HSE predicts that the mullite-type Al8O5(BO4)(BO3)3 (1 0 -1) surface (4 O termination above Al, half a plane of Al2O2B4 and O, from the bulk band edges) has an ionization potential of 9.76 eV.

r²SCAN predicts that the TiAs (0001) surface (P63/mmc, no. 194) (half a plane of As termination above Ti) has a surface energy σ of 1.90 J/m².

HSE predicts that the vacancy-H pair (V_{Ga}–H_{i}) in InGaZnO4 (P2/m, no. 10) (ordered alloy) (remark: the host may rearrange around v_Ga–H_i(+1)) has a total magnetic moment in charge state +1 of 1 μB.

r2SCAN with HSE06 band edges gives N substituting for S (NS) in ordered Cd0.5Zn0.5S (Pmc21, no. 26) (Wyckoff position 2b at (0.5, 0.35, 0.85)) an acceptor ionization energy (0/-1) of 0.71 eV and an acceptor level (0/-1) below E_c of 1.91 eV.

HSE gives the LaCu7O12 (1 1 0) surface (Im-3, no. 204) (2 O termination above O, from the bulk band edges) an ionization potential of 7.32 eV.

r²SCAN predicts that a random alloy of AgAl0.875Ga0.125Se2 (I-42d, no. 122) has a mean first-shell distance R for Al–Se pairs of 2.40 angstrom and a mean first-shell distance R for Ga–Se pairs of 2.42 angstrom.

DD-RSH-CAM predicts that N substituting for O (NO) in Sr6Al7O16F (I-42d, no. 122) (reduced coordinates (0.04, 0.2, 0.73), position 16e) has a donor level (+1/0) above E_v of 3.10 eV, a donor ionization energy (+1/0) of 4.61 eV, an acceptor ionization energy (0/-1) of 4.79 eV and an acceptor level (0/-1) below E_c of 2.91 eV.

r2SCAN with HSE06 band edges gives Bi vacancy in Bi14Mo5O36 (C2) (site 4c at 0.24 0.0 0.81) (remark: further charges may be stable) an unpaired-electron count n_unp at a net charge of +1 of 2 and an unpaired-electron count n_unp at a net charge of -3 of 0.00.

r2SCAN with HSE06 band edges gives the Y self-interstitial (Y_{i}) in monoclinic Y2O3 an emission FWHM at 300 K for hole capture in charge state +2 of 0.55 eV.

HSE predicts that the (001) surface of CdSiP2 (I-42d) (ending in half a plane of P over CdSi, from the bulk band edges) has an EA of 4.12 eV.

r2SCAN+rVV10 with HSE06 band edges gives N on Te's site in Zn2TeSe (Cm) (site 2a at 0.43 0 0.8) an acceptor ionization energy (0/-1) of 0.05 eV and an acceptor level (0/-1) below E_c of 2.05 eV.

r²SCAN predicts that umangite (Cu3Se2) has a formation energy from the elements of -0.19 eV/atom. When it is measured, the formation enthalpy is -96.8 kJ/mol (298.15 K, mean of direct synthesis calorimetry and electrochemical cell results).